Simulation summary

ZrTiMn in Imma was studied in DFT-r2SCAN, where its imaginary part of the dielectric constant due to interband transitions at 0.5 eV equals 84, its imaginary part of the dielectric constant due to interband transitions at 0.75 eV equals 61, its imaginary part of the dielectric constant due to interband transitions at 1 eV equals 39, its imaginary part of the dielectric constant due to interband transitions at 1.25 eV equals 26, its imaginary part of the dielectric constant due to interband transitions at 1.5 eV equals 24 and its imaginary part of the dielectric constant due to interband transitions at 2 eV equals 24.
Within DFT-r2SCAN, VFeZn in P3m1 is found to have an imaginary part of the dielectric constant due to interband transitions at 0.5 eV of 46, an imaginary part of the dielectric constant due to interband transitions at 0.75 eV of 35, an imaginary part of the dielectric constant due to interband transitions at 1 eV of 40, an imaginary part of the dielectric constant due to interband transitions at 1.25 eV of 34, an imaginary part of the dielectric constant due to interband transitions at 1.5 eV of 26 and an imaginary part of the dielectric constant due to interband transitions at 2 eV of 28.
Within DFT-r2SCAN, YRu in P6_3/mmc is found to have an imaginary part of the dielectric constant due to interband transitions at 0.5 eV of 7.4, an imaginary part of the dielectric constant due to interband transitions at 0.75 eV of 9.8, an imaginary part of the dielectric constant due to interband transitions at 1 eV of 12, an imaginary part of the dielectric constant due to interband transitions at 1.25 eV of 12, an imaginary part of the dielectric constant due to interband transitions at 1.5 eV of 9.7 and an imaginary part of the dielectric constant due to interband transitions at 2 eV of 21.
La3Au2Zn4 in C2/m was studied in DFT-r2SCAN, where its imaginary part of the dielectric constant due to interband transitions at 3 eV equals 6.4 and its imaginary part of the dielectric constant due to interband transitions at 5 eV equals 7.5.
Hf5IrZn4 in P4/mmm was studied in DFT-r2SCAN, where its imaginary part of the dielectric constant due to interband transitions at 3 eV equals 14 and its imaginary part of the dielectric constant due to interband transitions at 5 eV equals 9.7.
CaMgAg in Cmcm was studied in DFT-r2SCAN, where its imaginary part of the dielectric constant due to interband transitions at 3 eV equals 3.1 and its imaginary part of the dielectric constant due to interband transitions at 5 eV equals 2.7.
LaRuIrGe2 in I-4m2 was studied in DFT-r2SCAN, where its imaginary part of the dielectric constant due to interband transitions at 0.5 eV equals 19, its imaginary part of the dielectric constant due to interband transitions at 0.75 eV equals 21, its imaginary part of the dielectric constant due to interband transitions at 1 eV equals 20, its imaginary part of the dielectric constant due to interband transitions at 1.25 eV equals 13, its imaginary part of the dielectric constant due to interband transitions at 1.5 eV equals 13 and its imaginary part of the dielectric constant due to interband transitions at 2 eV equals 15.
Within DFT-r2SCAN, TiIr3Zn2 in Cmmm is found to have an imaginary part of the dielectric constant due to interband transitions at 3 eV of 24 and an imaginary part of the dielectric constant due to interband transitions at 5 eV of 9.5.
Within DFT-r2SCAN, Fe4Pd5Cu in P4/mmm is found to have an imaginary part of the dielectric constant due to interband transitions at 0.5 eV of 37, an imaginary part of the dielectric constant due to interband transitions at 0.75 eV of 24, an imaginary part of the dielectric constant due to interband transitions at 1 eV of 22, an imaginary part of the dielectric constant due to interband transitions at 1.25 eV of 26, an imaginary part of the dielectric constant due to interband transitions at 1.5 eV of 26 and an imaginary part of the dielectric constant due to interband transitions at 2 eV of 22.
Within DFT-r2SCAN, LaNiRu2Ga4 in R-3m is found to have an imaginary part of the dielectric constant due to interband transitions at 3 eV of 11 and an imaginary part of the dielectric constant due to interband transitions at 5 eV of 7.1.
Ba2PdBi6 in P-3m1 was studied in r2SCAN+rVV10, where its imaginary part of the dielectric constant due to interband transitions at 0.5 eV equals 95, its imaginary part of the dielectric constant due to interband transitions at 0.75 eV equals 66, its imaginary part of the dielectric constant due to interband transitions at 1 eV equals 50, its imaginary part of the dielectric constant due to interband transitions at 1.25 eV equals 31, its imaginary part of the dielectric constant due to interband transitions at 1.5 eV equals 26 and its imaginary part of the dielectric constant due to interband transitions at 2 eV equals 19.
Y5Ru4Sn in P4/mmm was studied in DFT-r2SCAN, where its imaginary part of the dielectric constant due to interband transitions at 3 eV equals 13 and its imaginary part of the dielectric constant due to interband transitions at 5 eV equals 8.0.